Computed values

* potassium lead neptunium sulfide K2PbNpS4 in No. 10: r2SCAN+rVV10 K 3p orbital occupancy per atom 6.0, K 3p-band center vs. VBM (occupied states) -13.51 eV, Pb 6s orbital occupancy per atom 1.9, Pb 6s-band center vs. VBM (occupied states) -6.46 eV, Pb 6p orbital occupancy per atom 1.5, Np 6d orbital occupancy per atom 2.3
* zinc chloroborate in No. 219: r2SCAN + spin-orbit coupling hole-band spin splitting 0.00 meV, spin-orbit-induced spin splitting in the conduction band 0.00 meV
* FrRbAt2O6 in No. 6: r²SCAN conduction-band effective mass along c 0.33 m_e, electron effective mass along [010] 0.44 m_e, electron m* (∥ a) 0.87 m_e
* thallium calcium bismuth oxide TlCaBiO4 in No. 74: r²SCAN average Bader volume of Tl 16.2 Å^3, average Bader volume of Ca 14.7 Å^3, average Bader volume of Bi 17.9 Å^3, average Bader volume of O 16.8 Å^3